First-principles data

PBEsol predicts that a 180° domain wall on the (100) plane of Pca2_1 HfO₂ (no reversal of the tetragonal pattern, no shift of the polar layers, a strained 0% and b strained +3% in the plane normal to the polar axis) (remark: not checked against measurements) has a domain wall formation energy (DWE) of 183.7 mJ/m², a barrier for the whole wall to move one step, with oxygen staying in its cation tetrahedron of 132.4 mJ/m² and a change in polarization across the wall, with oxygen staying in its cation tetrahedron of 100.6 μC/cm².
RPA@r2SCAN on r2SCAN+rVV10 geometries predicts that a 180° domain wall on the (100) plane of Pca2_1 ZrO₂ (with the tetragonal pattern reversed and the polar layers in register) (remark: not checked against measurements; in a short cell, with convergence untested) has a domain wall formation energy (DWE) of 271 mJ/m² and a coherent wall-motion barrier per step with O passing through the cation plane of 11.0 mJ/m².